First-principles data

Task: estimate the r²SCAN result for NaUN4 in R-3m.
Answer: N(E) within ~0.2 eV of E_F 0.682 states/eV per atom

Task: estimate the WC+SOC result for AlAuB4 in P6/mmm (at p = 9 GPa).
Answer: N(E) within ~0.2 eV of E_F 0.129 states/eV per atom

Q: What does GGA-PBEsol give for TiMn2Ga in Fm-3m (remark: doubtful)?
A: The N(E) within ~0.2 eV of E_F is 0.563 states/eV per atom, the mean Fermi velocity ⟨v_F⟩ is 1.926 10⁵ m/s, the spin polarisation in the vicinity of the Fermi level is -84.75 %, the Voigt–Reuss–Hill shear modulus is 83.46 GPa, the modulus of elasticity (Hill average) is 217.2 GPa and the second-order elastic constant C11 is 263.2 GPa.

Task: estimate the vdW-DF2 result for SrAg2GeSi in I4mm.
Answer: N(E) within ~0.2 eV of E_F 0.347 states/eV per atom

Task: estimate the HSE result for SrLaPt2P2 in P-3m1 (ε_biax = -1% in the (0001) plane).
Answer: N(E) within ~0.2 eV of E_F 0.154 states/eV per atom

Q: What does revTPSS give for MgIrSn2 in Cmcm?
A: The N(E) within ~0.2 eV of E_F is 0.287 states/eV per atom.

Q: What does GGA-PBEsol give for Ba2NbMoO6 in Fm-3m (at p = 5 GPa) (remark: not the ground state)?
A: The N(E) within ~0.2 eV of E_F is 0.357 states/eV per atom, the spin polarisation in the vicinity of the Fermi level is 12.07 % and the largest single-site spin moment (m_max) is 0.149 Bohr magnetons.

Task: estimate the OFR2 result for SrZn2Sn2 in P21/m.
Answer: N(E) within ~0.2 eV of E_F 0.180 states/eV per atom